Computed values

Task: estimate the DFT (r2SCAN) result for As substituting for N in Sc3InN2 (P63/mmc) (1 in 12).
Answer: substitution energy 3.24 eV

Task: estimate the DFT (r2SCAN) result for ordered InAs0.5Sb0.5 (I-42d, tetragonal).
Answer: compression modulus 50 GPa

Task: estimate the DFT (r2SCAN) result for a Sc dopant on a Hf site in HfRu3C (Pm-3m, cubic) (substitution level 1/8).
Answer: electronic density of states near the Fermi level (within about 0.4 eV) 0.302 states/eV per atom

Q: What does DFT (PBEsol) give for Na2MgSnSe4(100) surface (I-4, tetragonal) (t_film = 13.8 Å)?
A: The electron affinity χ is 4.12 eV.

Task: estimate the DFT (r2SCAN) result for BaTiO3(100) surface (C2/m, monoclinic) (t_film = 12.9 Å).
Answer: electron affinity χ 1.49 eV
In experiments on BaTiO3 (phase not stated), the electron affinity is 3.82 eV (conduction band minimum relative to vacuum).

Task: estimate the hybrid DFT (HSE06) result for La3MnGaS7 (P63, hexagonal) (remark: not the ground state).
Answer: calculated largest Eg near the Fermi energy 2.717 eV, calculated occupied-unoccupied gap 2.717 eV and maximum local spin moment 4.501 Bohr magnetons

Task: estimate the rev-vdW-DF2 result for a Cu dopant on a Fe site in FeB4 (Pnnm, orthorhombic) (substitution level 1/8).
Answer: electronic density of states near the Fermi level (within about 0.4 eV) 0.343 states/eV per atom

Q: What does TM give for Si substituting for Al (6-fold site) in Ba3Mg2Al7 (R-3m) (1 in 28)?
A: The electronic density of states near the Fermi level (within about 0.4 eV) is 0.447 states/eV per atom.

Task: estimate the DFT (PBEsol) result for Fe5Co2 (R-3m, rhombohedral).
Answer: formation enthalpy -0.02 eV per atom

Q: What does r²SCAN+D3(BJ)-ATM give for BaMoSbO6(11-20) surface (P312, trigonal) (t_film = 8.1 Å)?
A: The E_surf is 0.67 J/m^2.

Q: What does DFT (PBEsol) give for the neutral Ga vacancy (next to 3 Ag and 9 Ga) in AgGa3Al (P63mc, hexagonal) (40-atom supercell)?
A: The electronic density of states near the Fermi level (within about 0.4 eV) is 0.351 states/eV per atom.

Q: What does hybrid DFT (HSE06) give for a neutral Zn-on-Hg antisite in ordered Mg0.25Hg0.25Zn0.5Te (P3m1, trigonal) (32-atom supercell)?
A: The calculated largest Eg near the Fermi energy is 1.526 eV and the calculated occupied-unoccupied gap is 1.526 eV.

Task: estimate the HISS result for ScPd6Pb2 (P-62m, hexagonal).
Answer: electronic density of states near the Fermi level (within about 0.4 eV) 0.205 states/eV per atom

Task: estimate the DFT (PBEsol) result for a neutral vanadium-on-Mg antisite in MgVF6 (R-3, rhombohedral) (vs. pure elements, 32 atoms/cell).
Answer: formation enthalpy 1.71 eV

Q: What does OFR2 give for Mg3Au2In (P4/mmm, tetragonal)?
A: The formation enthalpy is -0.42 eV per atom.

Q: What does MACE-MPA-0 (machine-learned potential) give for BaSrCa2Sb2O (Imm2)?
A: The formation enthalpy is -1.62 eV per atom.

Task: estimate the vdW-DF-cx result for InBiTe2(11-20) surface (R-3m, rhombohedral) (t_film = 9.0 Å).
Answer: electron affinity χ 4.01 eV

Task: estimate the GW (G0W0 from r²SCAN) result for TlSnCl3 (P-1, triclinic).
Answer: calculated largest Eg near the Fermi energy 4.036 eV and calculated occupied-unoccupied gap 4.036 eV

Task: estimate the HSE06+D3 result for LuInI6 (C2, monoclinic) (remark: doubtful).
Answer: electron band mass 1.39 m₀

Task: estimate the WC result for a Hg dopant on an In site in Pd3In (Pmmn, orthorhombic) (substitution level 1/8) (remark: doubtful: it includes the strain energy of another functional's geometry).
Answer: substitution energy 0.60 eV

Q: What does DFT (r2SCAN) give for NaAcPb2S4(100) surface (I4/mmm, tetragonal) (t_film = 5.9 Å)?
A: The valence band maximum below the vacuum level is 4.56 eV.

Task: estimate the PET-OMat-S (machine-learned potential) result for Ba2TiS3Se (Immm, orthorhombic).
Answer: compression modulus 53 GPa

Task: estimate the DFT (PBEsol) result for PdF3 (P321).
Answer: electronic density of states near the Fermi level (within about 0.4 eV) 0.442 states/eV per atom

Task: estimate the TASK result for a neutral Se-on-S antisite (site 2 of 7) in TaW3S7Se (Pm, monoclinic) (24-atom supercell).
Answer: electronic density of states near the Fermi level (within about 0.4 eV) 0.235 states/eV per atom

Task: estimate the HSE06+D3(BJ) result for NbPtS4 (P2/m, monoclinic).
Answer: calculated energy band gap 0.00 eV

Task: estimate the hybrid DFT (HSE06) result for a neutral interstitial H atom in Ba2Rh (P-3m1, trigonal) (36-atom supercell).
Answer: electronic density of states near the Fermi level (within about 0.4 eV) 0.529 states/eV per atom

Q: What does hybrid DFT (HSE06) give for ordered AlP0.4Sb0.6 (Imm2, orthorhombic)?
A: The volume per atom is 25.4 A^3/atom.

Task: estimate the hybrid DFT (HSE06) result for YbHg2(10-11) surface (P6/mmm, hexagonal) (t_film = 10.6 Å) (remark: doubtful: it includes the strain energy of another functional's geometry).
Answer: E_surf 0.58 J/m^2

Q: What does r²SCAN+rVV10 give for a W dopant on a Nb site in delta′-NbN (P63/mmc, hexagonal) (substitution level 1/18)?
A: The electronic density of states near the Fermi level (within about 0.4 eV) is 0.154 states/eV per atom.

Task: estimate the DFT (PBEsol) result for a Fe dopant on an Ir site in TaMnIr2 (P4/mmm, tetragonal) (substitution level 1/16) (remark: doubtful: it relaxed to a cell whose proportions differ from the given one's by over 8%).
Answer: electronic density of states near the Fermi level (within about 0.4 eV) 0.779 states/eV per atom, degree of spin polarisation around EF -23.44 %, total magnetization of the cell 13.37 Bohr magnetons and maximum local spin moment 2.214 Bohr magnetons

Q: What does hybrid DFT (HSE06) give for a Cl dopant on a S site (next to 1 Mg and 3 Zn) in MgZn2S2Se (Cm, monoclinic) (substitution level 1/12)?
A: The calculated largest Eg near the Fermi energy is 3.042 eV and the calculated occupied-unoccupied gap is 0.000 eV.

Q: What does r²SCAN-L give for a neutral Nb-on-W antisite in NbWS3Te (Pm) (36-atom cell)?
A: The electronic density of states near the Fermi level (within about 0.4 eV) is 0.500 states/eV per atom.